Simulation summary

| compound | symmetry | method | calculated band gap with spin-orbit coupling [eV] | observed |
|---|---|---|---|---|
| Fr2TlAuCl6 | Fm-3m | HSE06 | 0.00 | - |
| Cu2Te | C2/m | HSE06 | 0.00 | Cu2Te (phase not stated): optical gap = 1.04 eV (optical) |
| HfCeK2S4 | P2/m | r²SCAN+rVV10 | 0.00 | - |
| PTe$_2$Y$_3$ | C2/m, #12 | r²SCAN+rVV10 | 0.00 | - |
| BiK$_4$O$_8$Sc$_3$ | R$\bar{3}$m, #166 | HSE06 | 3.19 | - |
| Al$_2$ClH$_6$LiO$_6$ layered double hydroxide | - | HSE06 | 6.67 | - |
| LaY3Sb4 | Cmmm | HSE06 | 0.00 | - |
| Hf2AlSi | P21/m | r2SCAN | 0.00 | - |
| AuRh$_2$Sc$_4$ | R$\bar{3}$m, #166 | r2SCAN | 0.00 | - |
| La6NiOs2Br3 | C2/m | r²SCAN+rVV10 | 0.00 | - |
| BaGa$_2$Pt$_2$ | Fddd, #70 | r2SCAN | 0.00 | - |
| SrEuTl2 | P4/mmm | r2SCAN | 0.00 | - |